A neutral interstitial N atom in orthorhombic Mo₂Rh₅Co intermetallic (Amm2) (32 atoms per supercell) was studied in DFT (LDA) (remark: doubtful), where its net μ_spin per cell equals 0.044 μB.

Within mTASK, a neutral Ta-site vacancy in orthorhombic indium tantalum oxide InTaO₄ (Cmmm) (24 atoms per supercell) is found to have a net μ_spin per cell of 5 μB and a maximum local spin moment of 0.930 μB.

A substitutional Cu impurity at the Mg site in orthorhombic Mg₂InSbN₄ (Pmn2₁) (1 out of 8) was studied in DFT-PBEsol, where its net μ_spin per cell equals 1 μB and its maximum local spin moment equals 0.461 μB.

Within rVV10, Fe substituting for Pt in 1T-PtS2 (P-3m1) (1 in 9) (remark: doubtful: the moment doesn't fit the electron count, so bands are partly filled on this k-mesh) is found to have a net μ_spin per cell of 1.471 μB and a maximum local spin moment of 1.335 μB.

Within HLE17, a substitutional W impurity at the vanadium site in cubic potassium vanadium chloride KVCl₆ (F4̄3m) (1 out of 4) is found to have a net μ_spin per cell of 1 μB and a maximum local spin moment of 0.552 μB.

A substitutional Cu impurity at the Ni site in orthorhombic calcium nickel oxide CaNi₂O₅ (Cmcm) (25% Cu substitution) was studied in DFT-PBEsol (remark: not the ground state; doubtful), where its net μ_spin per cell equals 4.326 μB.

P substituting for O (6-fold site) in Ca2Ga2O5 (Ima2) (1 in 20) was studied in DFT (LDA), where its net μ_spin per cell equals 1.001 μB and its maximum local spin moment equals 0.276 μB.

A neutral La vacancy (site 2 of 3) in La6OsI10 (P-1) (34-atom cell) was studied in r2SCAN+D3(BJ)-ATM, where its net μ_spin per cell equals 1 μB and its maximum local spin moment equals 0.073 μB.

Within DFT-PBEsol, Zn substituting for Cr in Mg2InCr3S8 (R-3m) (1 in 6) (remark: not the ground state) is found to have a net μ_spin per cell of 14 μB and a maximum local spin moment of 2.762 μB.

A substitutional Sr impurity at the Ba site in triclinic BaCuP₂O₇ (P1̄) (1 out of 4) was studied in r2SCAN+D4, where its net μ_spin per cell equals 4 μB and its maximum local spin moment equals 0.734 μB.

A neutral Al-site vacancy in huntite-type NdAl₃B₄O₁₂ (40 atoms per supercell) was studied in DFT-PBEsol, where its net μ_spin per cell equals 3 μB and its maximum local spin moment equals 2.569 μB.

Within DFT (LDA), a substitutional Si impurity at the Sb site in triclinic Al₅NAs₃Sb (P1) (1 out of 4) (remark: doubtful) is found to have a net μ_spin per cell of 0.333 μB and a maximum local spin moment of 0.086 μB.

A neutral Zr-on-Bi antisite defect (site 2 of 2) in rhombohedral calcium bismuth zirconium oxide CaBi₂ZrO₆ (R3) (30 atoms per supercell) was studied in DFT-r2SCAN, where its net μ_spin per cell equals 1 μB.

A neutral Al-site vacancy in rhombohedral indium gallium aluminum oxide InGa₂AlO₆ (R3̄) (40 atoms per supercell) was studied in TM, where its net μ_spin per cell equals 3 μB and its maximum local spin moment equals 0.268 μB.

Within OFR2, a substitutional Hf impurity at the Nb site in cubic NbNi₂ intermetallic (Fd3̄m) (1 out of 8) (remark: doubtful) is found to have a net μ_spin per cell of 8.484 μB.

Within DFT-r2SCAN, a neutral Ta-on-Al antisite defect in tetragonal TaFe₂Al intermetallic (P4/mmm) (32 atoms per supercell) (remark: doubtful: the moment doesn't fit the electron count, so bands are partly filled on this k-mesh) is found to have a net μ_spin per cell of 1.562 μB and a maximum local spin moment of 0.226 μB.

A substitutional Se impurity at the Cl site (2-fold site) in monoclinic NbCl₃I (C2/m) (1 out of 18) was studied in rVV10 (remark: doubtful), where its net μ_spin per cell equals 1 μB and its maximum local spin moment equals 0.399 μB.

Within DFT-PBEsol, a substitutional In impurity at the Po site in cubic Cs₂PoBr₆ (Fm3̄m) (1 out of 4) (remark: doubtful: the moment doesn't fit the electron count, so bands are partly filled on this k-mesh) is found to have a net μ_spin per cell of 0.520 μB and a maximum local spin moment of 0.051 μB.

A substitutional Bi impurity at the Co site in L10 CoPt (1 out of 16) was studied in DFT-PBEsol (remark: doubtful), where its net μ_spin per cell equals 33.56 μB.

A neutral Sb-site vacancy (site 2 of 2) in trigonal Al₄PAsSb₂ (P3m1) (32 atoms per supercell) was studied in mBJ (remark: doubtful: the moment doesn't fit the electron count, so bands are partly filled on this k-mesh), where its net μ_spin per cell equals 0.572 μB and its maximum local spin moment equals 0.035 μB.

Within DFT-PBEsol, a neutral Mn-on-Cl antisite defect (site 2 of 2) in rhombohedral sodium lead manganese chloride Na₂PbMnCl₆ (R3) (30 atoms per supercell) is found to have a net μ_spin per cell of 19 μB and a maximum local spin moment of 4.400 μB.

Within DFT-r2SCAN, a substitutional Cu impurity at the Hg site in monoclinic BaPbHgO₂Br₂ (Cm) (1 out of 4) is found to have a net μ_spin per cell of 1 μB and a maximum local spin moment of 0.573 μB.

Within r2SCAN+D3(BJ)-ATM, a substitutional As impurity at the Se site (4-fold site) in monoclinic calcium yttrium selenide CaY₂Se₄ (P2/m) (1 out of 16) is found to have a net μ_spin per cell of 1 μB and a maximum local spin moment of 0.504 μB.

Within r2SCAN+D3(BJ), a neutral In vacancy (site 5 of 5) in In5GaP4Sb2 (P3m1) (36-atom cell) (remark: doubtful) is found to have a net μ_spin per cell of 0.334 μB and a maximum local spin moment of 0.113 μB.

A neutral Pb-on-Te antisite defect in orthorhombic ordered PbS₀.₇₅Te₀.₂₅ (Amm2) (32 atoms per supercell) was studied in DFT-PBEsol (remark: doubtful: the moment doesn't fit the electron count, so bands are partly filled on this k-mesh), where its net μ_spin per cell equals 0.721 μB and its maximum local spin moment equals 0.162 μB.

Within DFT-r2SCAN, a neutral Ag-site vacancy in orthorhombic cesium silver fluoride Cs₃AgF₄ (Immm) (32 atoms per supercell) is found to have a net μ_spin per cell of 1 μB and a maximum local spin moment of 0.455 μB.

Within DFT-PBEsol, a substitutional Nb impurity at the Ni site in rhombohedral nickel oxide NiO (R3̄m) (1 out of 26) (remark: doubtful: the moment doesn't fit the electron count, so bands are partly filled on this k-mesh) is found to have a net μ_spin per cell of 1.703 μB and a maximum local spin moment of 1.288 μB.

Within DFT-PBEsol, a neutral Sc-site vacancy (12-fold site) in monoclinic Sc₅NCl₈ (C2/m) (28 atoms per supercell) (remark: doubtful) is found to have a net μ_spin per cell of 0.364 μB and a maximum local spin moment of 0.034 μB.

A substitutional Ba impurity at the La site in hexagonal cesium rubidium lanthanum oxide CsRbLa₂O₄ (P6̄m2) (1 out of 8) was studied in DFT-PBEsol, where its net μ_spin per cell equals 1 μB and its maximum local spin moment equals 0.134 μB.

A substitutional Te impurity at the vanadium site in zircon ScVO₄ (1 out of 8) was studied in TASK, where its net μ_spin per cell equals 1 μB and its maximum local spin moment equals 0.154 μB.

A neutral In-site vacancy (site 2 of 7) in rhombohedral In₇NAs₆ (R3m) (42 atoms per supercell) was studied in TM (remark: doubtful: the moment doesn't fit the electron count, so bands are partly filled on this k-mesh), where its net μ_spin per cell equals 2.728 μB and its maximum local spin moment equals 0.496 μB.

A substitutional Sb impurity at the S site (site 3 of 4) in rhombohedral MgZn₄S₄Te (R3m) (1 out of 16) was studied in PBEsol+D3(BJ) (remark: doubtful), where its net μ_spin per cell equals 0.000 μB and its maximum local spin moment equals 0.000 μB.